When the reaction Ti(N(CH3)2)2Cl2(g) + 2 SiH3CH3(g) → TiSi2(s) + 2 CH3NCH2(g) + 2 H2(g) + 2 CH4(g) + 2 HCl(g) is calculated with ωB97M-V with measured sublimation enthalpies and rev-vdW-DF2's formation energy of the solid (remark: this method missed its lab check), the ΔH_298K for the reaction is 2.66 eV.
We ran HSE06 + one-dimensional multiphonon theory on interstitial H next to interstitial H in monoclinic HfO2 (space group P21/c) (net spin 1 μB at charge -1 and 0 μB at charge -2, in a metastable form at charge -2) (remark: one charge is never the lowest (negative U); the pair isn't bound at some charges; one vibration describes it poorly; such values missed their lab check badly, and real capture can be far faster) and found that its direct non-radiative multiphonon capture cross-section for electrons at 300 K, defect initially in charge state -1 is 3.1e-16 cm², its direct non-radiative multiphonon capture cross-section for electrons at 150 K, defect initially in charge state -1 is 7.3e-17 cm², its direct non-radiative multiphonon capture cross-section for electrons at 450 K, defect initially in charge state -1 is 6.5e-16 cm², its direct multiphonon rate coefficient for electron capture at T = 300 K into the defect with initial charge q = -1 is 2.9e-09 cm³/s and its apparent activation energy for thermally activated electron capture, from σ_n(T) near 300 K, capture at charge -1 is 0.05 eV.
When tetrakis(dimethylamido)hafnium adsorbed on a full inhibitor layer of acetylacetone (enol) (bound by Hacac → C5H7O2* + ½ H2; 2.7 per nm²), less one molecule per cell, on Cu(111) (clean surface) (simulation cell cross-section 1.48 nm²) is calculated with transition-state theory on r2SCAN+rVV10 (remark: not checked against measurements; the inhibitors move aside, over an unknown barrier; with estimated vibrations), the Arrhenius activation energy of molecular desorption at 250 °C is 1.15 eV, the log10 of the pre-exponential factor for molecular desorption in s⁻¹ at 250 °C is 22.3, the log10 of the first-order rate constant for molecular desorption in s⁻¹ at 150 °C is 8.6, the log10 of the first-order rate constant for molecular desorption in s⁻¹ at 250 °C is 11.2 and the log10 of the first-order rate constant for molecular desorption in s⁻¹ at 350 °C is 13.0.
When the reaction Ru(C6H6)(chd) → Ru(C6H6)* + chd (Ru(C6H6)(chd) = (benzene)(1,3-cyclohexadiene)ruthenium) at a full inhibitor layer of acetylacetone (enol) (bound by Hacac + NH2* → C5H7O2* + NH3; 3.4 per nm²), less one molecule per cell, on a-Si3N4 with 4.3 NH2/nm² and 4.3 NH/nm² (at a gas pressure of 10 Pa, in a 1.16 nm² simulation cell) is calculated with transition-state theory on r2SCAN+rVV10 (remark: not checked against measurements; a spectator ligand has slipped on or left its metal; from a constrained structure, not a true saddle; its edge-sharing tetrahedra may be unusually reactive; one patch of a glass that a learned potential made; the slab has a lower form; the true top may be higher; with estimated vibrations), the common logarithm of the net per-site reaction rate in s⁻¹ at 150 °C, competition from other reactions ignored is -35.9, the common logarithm of the net per-site reaction rate in s⁻¹ at 250 °C, competition from other reactions ignored is -29.2 and the common logarithm of the net per-site reaction rate in s⁻¹ at 350 °C, competition from other reactions ignored is -24.6.
We ran PBEsol ΔSCF on r2SCAN+rVV10 geometries on an N atom (in C4H13N2Si; bonded to 2 C and Si; accepting an H bond from O) of the adsorbed product of the step O-H* + SiH(NMe2)3 → O-SiH(NMe2)2* + HNMe2 on a-SiO2 with OH coverage of 4.1 nm⁻² (0.69 nm⁻² coverage) (remark: not checked against measurements; one small patch, and a learned potential made the glass; the surface is metastable, as it has a lower form; the product may have lower forms) and found that its chemical shift ΔE_b of the N 1s core level relative to N with 2 C and one Si as bonded neighbours in an isolated HSi(NMe2)3 molecule is 0.82 eV.
When c-CH2CH2CH2CH2CH2 adsorbed on TiSi(210) with Si termination (cell axes b < c < a) is calculated with detailed balance with unit sticking on rev-vdW-DF2 (remark: this method missed its lab check on binding energies), the log10 of the desorption rate constant in s⁻¹ at 200 °C is 10.5, the log10 of the desorption rate constant in s⁻¹ at 300 °C is 11.4 and the log10 of the desorption rate constant in s⁻¹ at 400 °C is 12.0.
We ran r2SCAN+rVV10 on zinc blende ZnO with uncompensated vacancies on 4.17% of the O sites (fully relaxed Zn48O46 supercell) (remark: not checked against measurements) and found that its a-axis lattice constant is 4.510 Å.
When the reaction HfCp(NMe2)3 → C11H22HfN3* + H* (by C-H scission; HfCp(NMe2)3 = (cyclopentadienyl)tris(dimethylamido)hafnium) at a full inhibitor layer of isopropanol (bound by iPrOH → C3H7O* + ½ H2; 4.0 per nm²), less one molecule per cell, on W(110) (clean surface) (at a gas pressure of 10 Pa, in a 1.48 nm² simulation cell) is calculated with transition-state theory on r2SCAN+rVV10 (remark: not checked against measurements; an unconfirmed saddle; with estimated vibrations), the Arrhenius activation energy for reaction from the adsorbed state (250 °C) is 0.79 eV, the log10 of the first-order pre-exponential factor for reaction of the adsorbed species in s⁻¹ at 250 °C is 8.2, the common logarithm of the forward reaction rate coefficient (per second, from the adsorbed state) at 250 °C is 0.6 and the log10 of the reaction probability per impingement at T = 250 °C is -12.3.
When an O atom (bonded to 1 In and 2 Ga at 1.82 to 2.14 Å) (the higher in coupling of 2 such) in a-InGaZnO (In:Ga:Zn = 1:3:2) (pristine structure from quench run 4) is calculated with HSE06 on r2SCAN geometries (remark: such values missed their lab check; a learned potential made the glass), the ¹⁷O NMR quadrupolar coupling parameter C_Q is 5.41 MHz.
When BaPd2Sb2 (space group I4/mmm) (r2SCAN structure) is calculated with r2SCAN with spin–orbit coupling (remark: without dispersion, so weakly bound layers or chains may lie too far apart), the v_F (Fermi-surface average) is 7.58 ×10⁵ m/s.
When the etch step COF2(g) → COF (on 1 Ga and 1 N) + F (on 1 Ga) (COF2 breaking its C-F bond) on clean GaN(10-10) surface (supercell cross-section 0.99 nm²) is calculated with HSE06-D3(BJ)//r2SCAN+rVV10 (remark: not checked against measurements; the path starts from an adduct), the reactant adsorption energy (negative if bound) is -2.14 eV.
We ran DFT-PBEsol on N replacing O in the Mo(110)/m-HfO2(010)/Mo(110) MIM stack (d = 1.4 Å from the electrode's outermost plane, interface 1, 2 Hf + 2 Mo coordination, 9.4×10¹³ cm^-2) (remark: one site in one model) and found that its ΔN_Bader of the electrode due to the defect (positive for electrons gained) is -0.23 and its q_B(N), the net Bader charge is -1.52 e.
When the gas-phase reaction MoCl5 + Si(OOH)(OSiH3)3 → Mo(OOSi(OSiH3)3)Cl4 + HCl (second reactant: a molecular model of a hydroperoxide; surface modeled: silica) is calculated with PW6B95-D3(BJ)//ωB97X-D3(BJ) (remark: not checked against measurements; another of the model's groups binds in the highest saddle, which may lie too low), the enthalpy barrier at 298 K with respect to the free reactants on the doublet potential energy surface is 0.0 kJ mol⁻¹.
We ran ωB97X-D3(BJ) on gaseous TaMe5⁺ (doublet, rearranged, cation of: pentamethyltantalum) and found that its Hirshfeld charge q(Ta) is 0.85 e and its Ta Hirshfeld spin population is 0.19.
When Sr2HfO4 (Ruddlesden-Popper) (fully relaxed, space group P42/ncm, axes of the ideal Ruddlesden-Popper cell with a ≤ b) is calculated with DFT-PBEsol (remark: not checked against measurements), the avg. ∠M–X–M (X = anion linking MX₆ octahedra) is 170.1 deg.
We ran optB88-vdW//rev-vdW-DF2 on NH2NH on Ir(111) with 1.2 preadsorbed MeCp ligands per nm² (cell cross-section 1.61 nm^2) (remark: the same calculation in rev-vdW-DF2 missed its lab check on clean surfaces; the clean surface's cell may differ in width) and found that its E_ads − E_ads(clean surface), positive if weaker is 0.33 eV.